DFT results

Al3Cu2Pd in P-3m1, neutral Cu vacancy defect (VCu)
functional: DFT-r2SCAN
change of the net moment by a vacancy: 0.00 μB

Pt2FeCr in I4/mmm, neutral Fe vacancy defect (VFe)
functional: DFT-r2SCAN
change of the net moment by a vacancy: -3.34 μB

Zn2O2H2 in Pmn2_1, neutral Zn vacancy defect (VZn)
functional: r2SCANh
change of the net moment by a vacancy: 0.00 μB

ReBiO4 in Cmcm, neutral O vacancy defect (VO)
functional: DFT-r2SCAN
change of the net moment by a vacancy: 0.00 μB

Al3GaMn in Imma, neutral Mn vacancy defect (VMn)
functional: DFT-r2SCAN
change of the net moment by a vacancy: 3.8 μB

PdBa2H4 in P1, neutral Ba vacancy defect (VBa)
functional: r2SCAN+rVV10
change of the net moment by a vacancy: 0.00 μB

dinickel silicide in Pnma, neutral Ni vacancy defect (VNi)
functional: DFT-r2SCAN
change of the net moment by a vacancy: 0.00 μB

YLa3Si4O13 in P-1, neutral Si vacancy defect (VSi)
functional: DFT-r2SCAN
change of the net moment by a vacancy: 0.00 μB

Cd4Ca7Sb4Te5 in P-3m1, neutral Te vacancy defect (VTe)
functional: r2SCAN+rVV10
change of the net moment by a vacancy: 0.00 μB

ThPd2S4 in I4_1/a, neutral S vacancy defect (VS)
functional: r2SCAN+rVV10
change of the net moment by a vacancy: 0.00 μB

Mo3FeS4 in P-1, neutral Mo vacancy defect (VMo)
functional: DFT-r2SCAN
change of the net moment by a vacancy: 0.00 μB

ScTlO3 in Ibca, neutral O vacancy defect (VO)
functional: DFT-r2SCAN
change of the net moment by a vacancy: 0.00 μB

wolframite-type MgWO4 in P2/c, neutral O vacancy
functional: r2SCAN+U
change of the net moment by a vacancy: 0.00 μB

InCaN in P6_3mc, neutral N vacancy defect (VN)
functional: r2SCAN+rVV10
change of the net moment by a vacancy: 0.74 μB

Ac3TlO3 in C2/m, neutral O vacancy defect (VO)
functional: r2SCAN+rVV10
change of the net moment by a vacancy: 0.00 μB

SnAgBaKTe4 in I222, neutral Ag vacancy defect (VAg)
functional: DFT-r2SCAN
change of the net moment by a vacancy: 0.00 μB

SrLa5Al8Th2O24 in P-4m2, neutral O vacancy
functional: DFT-r2SCAN
change of the net moment by a vacancy: 0.00 μB

Al2CdCsAs3 in Ama2, neutral Cd vacancy defect (VCd)
functional: DFT-r2SCAN
change of the net moment by a vacancy: 0.00 μB

HfPt3Ag2Se6 in Cm, neutral Ag vacancy defect (VAg)
functional: DFT-r2SCAN
change of the net moment by a vacancy: 0.00 μB

monoclinic zirconium oxide in P2_1/c, neutral O vacancy defect (VO)
functional: DFT-r2SCAN
change of the net moment by a vacancy: 0.00 μB

ordered Cs0.5K0.5Si in R3, neutral K vacancy defect (VK)
functional: DFT-r2SCAN
change of the net moment by a vacancy: 1 μB

Rb2Ta2WTeO12 in C2/m, neutral O vacancy
functional: DFT-HSE06
change of the net moment by a vacancy: 0.00 μB

ZnInGaSnN4 in P-421m, neutral Ga vacancy
functional: DFT-r2SCAN
remark: unsure
change of the net moment by a vacancy: 0.00 μB

GaCsH3 in P-1, neutral Ga vacancy defect (VGa)
functional: DFT-r2SCAN
change of the net moment by a vacancy: 1 μB